Computed values

Ta2NbIn in No. 123; r²SCAN; R at λ = 450 nm: 54 %; R at λ = 550 nm: 51 %; R at λ = 633 nm: 54 %; R at λ = 650 nm: 55 %
Cd4MnTe5 in No. 82; r2SCAN+rVV10; modulus of the Mn atomic spin moment with SO coupling: 4.37 μ_B
Co6RhPt in P-6m2; r²SCAN; G: 82.8 GPa; elastic modulus (E): 222 GPa; negative ratio of transverse to axial strain: 0.34; ρ: 11.4 g cm⁻³; modulus of hydrostatic compression: 229 GPa; universal anisotropy factor AU: 0.34
LaMgAgAu in F-43m; r²SCAN; calculated band-gap energy: 0.0 eV
Y5PS4 in I4/m; r²SCAN; reflectance dip wavelength: 460 nm; R at the reflectance dip: 5 %
C12H21NO in No. 4; r2SCAN+rVV10; rate of change of the band gap with pressure: -54.3 meV/GPa; calculated volume deformation potential of the band gap aV: 0.58 eV; calculated direct band gap deformation potential ∂Eg,dir/∂ln V: -0.33 eV; modulus of hydrostatic compression: 10.8 GPa
PtIn6Ge2 in P-62m; r²SCAN; bare Drude plasma energy: 5.48 eV; minimum unscreened plasma energy over polarizations: 5.20 eV; position of the lowest plasmon resonance: 12.75 eV; quasi-static Q_LSPR (−ε1/ε2) at 633 nm: 0.75; solar absorptance of an opaque sample: 23 %; fraction of daylight transmitted by a 10-nm-thick film: 12 %
Ba2BiTaO6 in R-3; r²SCAN; effective hole mass parallel to the ab plane: 0.41 m₀; hole eff. mass (c direction): 0.53 m₀